Simulation summary

## bare Co(0001) surface, surface Co atom (bonded to H and 9 Co; level with the adsorbate-free surface's top heavy atom; one of 2 alike) beside reacted MeSH (split into CH3S (on Co) and H (on Co)), coverage 1.19 per nm²
RPBE ΔSCF on r²SCAN+rVV10 geometries results
remark: its lab check passed, but had no case like this; other products may be lower; about the mean of a spin-split line
Co 2p3/2 CLS relative to the substrate component: -0.13 eV

## clean Si-Co-Si trilayer-terminated CoSi2(111), surface Co atom (bonded to 7 Si, and to Se of the adsorbate; 0.5 Å below the adsorbate-free surface's top heavy atom) beside reacted H2Se (split into HSe (on Co and Si) and H (on Co)), coverage 0.91 per nm²
r²SCAN ΔSCF on r²SCAN+rVV10 geometries results
remark: its lab check passed, but had no case like this; other products may be lower
Co 2p3/2 CLS relative to the substrate component: -0.20 eV
Co 2p3/2 BE shift from the substrate line (initial-state part only): -0.05 eV
final-state contribution to the Co 2p3/2 core-level shift relative to the substrate peak: -0.15 eV